DFT results

compound & space group & theory & calculated band gap [eV] & measured \\
\hline
tetragonal CeO2 & I4_1/amd, #141 & DFT-PBEsol & 1.73 & CeO2 (Fm-3m): band gap 3.2 eV (approximate value) \\